According to r²SCAN, Ta2NbIr (Ama2) has a DOS at EF of 0.37 per eV per atom.

According to r²SCAN, TiTa2V2B6 (Cmmm) has a Ti 3d projected DOS at the Fermi level (states/eV per Ti atom) of 0.38, a Ta 5d projected DOS at the Fermi level (states/eV per Ta atom) of 0.30, a V 3d projected DOS at the Fermi level (states/eV per V atom) of 0.64 and a B 2p projected DOS at the Fermi level (states/eV per B atom) of 0.044.

According to r²SCAN+U, BaZnCo2F8 (P-1) has a density-of-states mass of conduction electrons of 0.89 m_e, an effective density of states for electrons at T = 300 K of 2.1e+19 per cm³, an energy separation to the next conduction band of the same spin of 0.28 eV, an effective hole mass for density of states calculations of 25 m_e, a valence band effective density of states Nv at 300 K of 3.2e+21 per cm³ and a separation of the two highest valence bands in the VBM spin channel of 0.07 eV.

At the r²SCAN level, Ba2YNpO6 (C2/m) shows an absolute value of the spin moment μS at the Np site (SOC included) of 1.69 μ_B.

At the r²SCAN level, SrIrB (Cmce) shows a plasma frequency of 2.50 eV, an rms Fermi velocity ⟨v_F²⟩^(1/2) of 4.17 ×10⁵ m/s, a λ × ρ0 of 36.9 ×10⁻¹⁶ Ω m², a lowest plasma frequency ωp of 1.29 eV, a largest principal value of ωp of 2.94 eV and a ρ0λ along the best axis of 27.9 ×10⁻¹⁶ Ω m².

At the r²SCAN level, Nb2Zn2Al (Cmmm) shows an unscreened free-carrier plasma energy ħω_p of 3.69 eV, a lowest bare plasma energy over all polarisations of 3.50 eV, a ħω of the lowest plasmon of 17.19 eV, a solar absorptance of an opaque sample of 44 %, a light transmittance τv of a 10 nm layer of 20 % and a hyperbolic window width of 0.00 eV.

According to r²SCAN, TaV2 (P6_3/mmc) has a DOS at EF of 0.75 per eV per atom.

According to HSE06, Cs2NbAtBr5 (Fmm2) has a maximum absolute local magnetic moment on Nb (atomic-sphere integration) of 0.69 μ_B.

At the r²SCAN level, Mg2Ga3 (P4/mbm) shows a minimum Ga–Ga interatomic distance of 2.54 Å and a closest Mg–Ga contact distance of 2.81 Å.

At the r²SCAN level, YFeAl11 (C2/m) shows a mean atomic volume of 16.4 Å^3/atom.

According to r²SCAN, CaZrCu4Al2 (P-6m2) has a Ca 3d projected DOS at the Fermi level (states/eV per Ca atom) of 0.50, a Zr 4d projected DOS at the Fermi level (states/eV per Zr atom) of 1.03, a Cu 3d projected DOS at the Fermi level (states/eV per Cu atom) of 0.092 and an Al 3p projected DOS at the Fermi level (states/eV per Al atom) of 0.43.

At the r²SCAN level, Nb2RhAu (P4/mmm) shows a Nb 4d projected DOS at the Fermi level (states/eV per Nb atom) of 0.80, a Rh 4d projected DOS at the Fermi level (states/eV per Rh atom) of 0.52 and an Au 5d projected DOS at the Fermi level (states/eV per Au atom) of 0.14.

At the r²SCAN level, BaIn(BO3)F2 (P63/m) shows a number of 2p electrons per boron atom in filled states of 1.0, an occupied B 2p band center relative to the valence band maximum of -3.59 eV, a number of 2p electrons per oxygen atom in filled states of 5.0, an occupied O 2p band center relative to the valence band maximum of -2.04 eV, a number of 2p electrons per fluorine atom in filled states of 5.7 and an occupied F 2p band center relative to the valence band maximum of -2.55 eV.

According to r²SCAN+rVV10, Cs2OsCl6 (I4/mmm) has a Vzz(Cs) of -1.51 ×10²¹ V/m², an asymmetry parameter η of the Cs EFG tensor of 0.48, a Cs quadrupolar coupling magnitude of 0.125 MHz and a max. NQR freq. (Cs) of 0.026 MHz.

According to r²SCAN, Zr5Pb3P (P63/mcm) (remark: metallic, and in good metals electrons carry most of the heat) has a B/G of 1.64, a speed of longitudinal sound waves of 4.61 km/s, a vt of 2.68 km/s, an average elastic wave velocity vm of 2.97 km/s, a Debye temperature (ΘD) of 316 K and a minimum lattice thermal conductivity of 0.71 W/m·K.

According to r²SCAN, Sc6NiGe2 (P-62m) has a normalized volume derivative of the magnetic moment, (V/M)(dM/dV) of -0.19 and a bulk modulus −V(∂P/∂V) of 84.2 GPa.

According to r²SCAN, MoCr (Pm-3m) has a normalized volume derivative of the magnetic moment, (V/M)(dM/dV) of 8.99 and a bulk modulus −V(∂P/∂V) of 222 GPa.

According to r²SCAN, Sr2Au (Cmc2_1) has a closest Sr–Au contact distance of 3.19 Å.

According to r²SCAN + SOC, Ba4AgGaS6 (P2_1/c) has a SOC-induced valence-band spin splitting of 0.00 meV, a valence-band spin-splitting coefficient α of 0.00 eV Å, a conduction-band spin splitting Δc of 0.00 meV and a k-linear conduction-band spin-splitting coefficient of 0.00 eV Å.

At the r²SCAN level, Tl2AlCr2Se6 (C2/m) shows a site-projected magnetic moment of Al of 0.04 μ_B and a site-projected magnetic moment of Cr of 2.89 μ_B.

According to r²SCAN, LaY2Ni2B2N3 (I4/mmm) has a CIE 1976 lightness of 60, an a* value of -2, a CIE b* of -2 and a CIELAB chroma of 3.

At the r²SCAN level, Ca3AgAu3 (Imm2) shows an average Bader charge of Ca of 1.42 e, an average Bader charge of Ag of -0.60 e and an average Bader charge of Au of -1.22 e.

According to r²SCAN+U, AgMnF4 (P21/c) has a bulk modulus of 60 GPa.

At the r²SCAN+rVV10 level, K2NaInI6 (R3) shows a closest In–I contact distance of 2.92 Å, a closest Na–I contact distance of 3.11 Å and a closest K–I contact distance of 3.46 Å.